Ti<sub>3</sub>GaO (110) surface in Cmcm, no. 63, 5.9 Å thick film / HSE06 / density of states within about 0.2 eV of the Fermi level: 0.494 states/eV per atom
Sc<sub>3</sub>GeTe<sub>2</sub> in C2/c, no. 15 / r2SCAN / lattice constant a: 7.142 Å / lattice constant b: 12.19 Å / lattice constant c: 7.039 Å / density: 5.328 g/cm³ / mean distance to the nearest neighbour: 2.797 Å / β of the conventional cell: 109.8 °